{"formula": "Pd6Ag5Ga", "sg": "Immm", "xc": "r2SCAN", "ρph(300 K) along the best-conducting direction (r2SCAN, SOC-corrected where applicable) [μΩ cm]": 3.29}
{"formula": "CuSi₂P₃", "sg": "Cc, #9", "xc": "DD-RSH-CAM with spin-orbit coupling", "calculated electronic band gap [eV]": 0.90}
{"formula": "Zr₂CS MAX phase", "case": "(0001) slab", "xc": "PBEsol", "vacuum work function [eV]": 5.12}
{"formula": "AlInCu₂S₄", "sg": "I4̄, #82", "xc": "ensemble Monte Carlo (on r2SCAN's valleys corrected by HSE06)", "600 K electron v_avg from x = 0 to 50 nm under an applied field of 100 kV/cm [10⁷ cm/s]": 1.48, "electron drift velocity at 100 kV/cm and 600 K [10⁷ cm/s]": 1.01}
{"formula": "TiNb2C2", "sg": "R-3m", "case": "(01-18) surface", "xc": "r2SCAN", "surface energy [J/m²]": 2.45}
{"formula": "CrHoO₄Br", "sg": "C2/m, #12", "xc": "r2SCAN+U", "calculated density [g cm⁻³]": 5.26, "ΔE vs. competing phases [meV/atom]": 33}
{"formula": "In₂NbTi₃C₂", "sg": "P3m1, #156", "xc": "r2SCAN", "V/N [Å³ per atom]": 15.2}
{"formula": "SmYCo4", "sg": "F-43m", "xc": "r2SCAN", "calculated density [g cm⁻³]": 8.41, "ΔE vs. competing phases [meV/atom]": 74, "N(EF) [per eV per atom]": 1.04}
{"formula": "InZnAgTe₃", "sg": "Cm, #8", "xc": "G0W0@r2SCAN (with r2SCAN's spin-orbit coupling added)", "calculated direct QP gap (G₀W₀+SOC) [eV]": 0.92, "calculated direct QP gap minus fundamental QP gap (G_0W_0, SOC included) [eV]": 0.00}
{"formula": "LiNbO3-type SnZnO₃", "xc": "HSE06", "κph(300 K) along a from HSE06 Boltzmann transport calculations [W/(m·K)]": 7.32, "lattice thermal conductivity along the b axis at 300 K from the Boltzmann transport equation with HSE06 [W/(m·K)]": 7.32, "κL along c at 300 K (HSE06, phonon BTE) [W/(m·K)]": 8.39, "κ-weighted median phonon MFP (HSE06, BTE, 300 K) [nm]": 53.2, "average lattice thermal conductivity without isotope scattering at 300 K from the Boltzmann transport equation using HSE06 [W/(m·K)]": 7.77, "proportion of heat-carrying phonon scattering due to 4-phonon interactions at 300 K (Peierls-Boltzmann equation, HSE06 hybrid functional) [%]": 14.3}
{"formula": "CuTlPSe₃", "sg": "P2₁/c, #14", "xc": "r2SCAN+rVV10", "total magnetic moment per atom [μ_B/atom]": 0.00}
{"formula": "Tm2MgGe2", "sg": "P4/mbm", "case": "(100) surface", "xc": "r2SCAN", "vacuum work function [eV]": 3.94}
{"formula": "Ca2MgAl2Si3O12", "sg": "P-1", "xc": "r2SCAN", "rigidity modulus [GPa]": 80, "Young's modulus E [GPa]": 200}
{"formula": "BaBS₃", "sg": "P2₁/c, #14", "xc": "r2SCAN+rVV10", "V/N [Å³ per atom]": 26.8}
{"formula": "ZrK₂Ge₂O₇", "sg": "C2/c, #15", "xc": "HSE06 with spin-orbit coupling", "offset of the lowest direct bandgap above the fundamental bandgap (HSE06 hybrid functional with spin–orbit interaction) [eV]": 0.03, "decrease in the HSE06 bandgap on including SOC [eV]": 0.00}
{"formula": "Pd8Ge", "sg": "I4/mmm", "xc": "r2SCAN+rVV10, from the optical spectrum", "Drude plasma frequency [eV]": 5.33}
{"formula": "ZnHgS₂", "sg": "P4̄m2, #115", "xc": "r2SCAN+rVV10", "ΔEf [eV/atom]": -0.57}
{"formula": "HoAu3Ga7", "sg": "R-3c", "xc": "r2SCAN+rVV10", "remark": "4f moments left out", "total magnetic moment per atom [μ_B/atom]": 0.00}
{"formula": "NbZr₂C₃", "sg": "P3̄m1, #164", "xc": "r2SCAN", "bulk modulus B0 [GPa]": 258}
{"formula": "HfAs", "sg": "Cmcm, #63", "xc": "r2SCAN, with independent particles", "optical constant k of the film at 365 nm": 2.23, "index of refraction of the film at 365 nm": 3.09}
{"formula": "Ga₂Pd₂Sr", "sg": "P4/nmm, #129", "xc": "r2SCAN", "V/N [Å³ per atom]": 19.9}
{"formula": "NaSn", "sg": "I41/acd", "xc": "r2SCAN", "lattice thermal conductivity κa at 300 K from r2SCAN BTE calculations [W/(m·K)]": 0.43, "lattice thermal cond. κ_latt ∥ b (T = 300 K, r2SCAN, Boltzmann eq.) [W/(m·K)]": 0.43, "κL,c(300 K) from DFT (r2SCAN) + phonon BTE [W/(m·K)]": 0.35, "mean free path above which phonons carry half of the heat at 300 K (Boltzmann transport, r²SCAN) [nm]": 9.8, "lattice contribution to the thermal conductivity at 300 K (directional average, single isotope per element, r2SCAN + BTE) [W/(m·K)]": 0.40, "Γ_4ph/Γ_total of heat-carrying phonons at 300 K (r2SCAN, BTE) [%]": 12.8}
{"formula": "ZrCuSiAs-type LaZnAsO", "sg": "P4/nmm", "xc": "perturbation theory (r2SCAN)", "electronic dielectric constant supplied to AMSET": 8.8}
{"formula": "Ti₅Si₃", "sg": "P6₃/mcm, #193", "xc": "r2SCAN", "photon-energy span of the hyperbolic band [eV]": 0.00, "C* value in CIELAB colour space": 6, "CIELAB L*": 79, "a* (redness/greenness)": 1, "yellowness (b*)": 6, "minimum ħω_p over polarizations [eV]": 2.23}
{"formula": "BeCu₂GeTe₄", "sg": "I4̄, #82", "xc": "Boltzmann equation in r2SCAN", "relative coherence contribution to the lattice thermal conductivity at 300 K (BTE, r2SCAN) [%]": 0.49, "ratio of maximum to minimum directional lattice thermal conductivity at 300 K from the Boltzmann transport equation with the r2SCAN functional": 1.10, "minimum over directions of the lattice thermal conductivity κl at 300 K from r2SCAN Boltzmann transport [W/(m·K)]": 10.90, "r2SCAN average phonon linewidth-to-frequency ratio at 300 K [%]": 1.0, "lattice thermal conductivity (κxx + κyy + κzz)/3 at 300 K (r2SCAN, BTE) [W/(m·K)]": 11.62}
{"formula": "Fe₅Tc", "sg": "P4/mmm, #123", "xc": "r2SCAN", "maximum local magnetic moment [μ_B]": 2.78, "μ_0M_s [T]": 2.02, "spin polarization ratio at the Fermi energy (absolute value) [%]": 11, "energy of the lowest non-ferromagnetic order relative to the ferromagnetic state [meV per magnetic atom]": 17}
{"formula": "K2Pb2Ti2O7", "sg": "P-3", "xc": "HSE06", "calculated smallest valence-to-conduction band separation at the same k-point [eV]": 4.46}
{"formula": "Ni3Al7", "sg": "Im-3m", "xc": "r2SCAN", "V/N [Å³ per atom]": 14.3}
{"formula": "PbNaF₃", "sg": "Pnma, #62", "case": "(100) slab", "xc": "r2SCAN", "VBM depth below vacuum [eV]": 6.73}
{"formula": "Zn₄CdTe₄S", "sg": "Imm2, #44", "xc": "r2SCAN+rVV10", "rigidity modulus [GPa]": 24, "Young's modulus E [GPa]": 62}
{"formula": "MoTiN₂", "sg": "Pmmn, #59", "xc": "Boltzmann equation in r2SCAN", "remark": "without scattering by electrons; metallic, and in good metals electrons carry most of the heat; the lattice part leaves out scattering by electrons, so may be too high", "r²SCAN Wiedemann-Franz electronic thermal conductivity κel at 300 K [W/(m·K)]": 28.00, "ratio of maximum to minimum directional lattice thermal conductivity at 300 K from the Boltzmann transport equation with the r2SCAN functional": 1.54, "minimum over directions of the lattice thermal conductivity κl at 300 K from r2SCAN Boltzmann transport [W/(m·K)]": 42.64, "isotropic average of the lattice thermal conductivity at 300 K at the r2SCAN level [W/(m·K)]": 54.23}
{"formula": "CdHgTe₂", "sg": "R3m, #160", "xc": "HSE06+D3", "V/N [Å³ per atom]": 33.4}